First-principles data

We ran r²SCAN on an O vacancy with one extra N atom near the interface between (001)-oriented bixbyite In2O3 and an amorphous Al2O3 overlayer (7.3 Å into the bixbyite In2O3 from interface 1) (remark: one site in one model; shallow levels aren't counted; the defect moves or rebonds away from this site; a more oxidized form may be more stable) and found that its most stable charge state for E_F at the bixbyite In2O3 VBM is 5 e.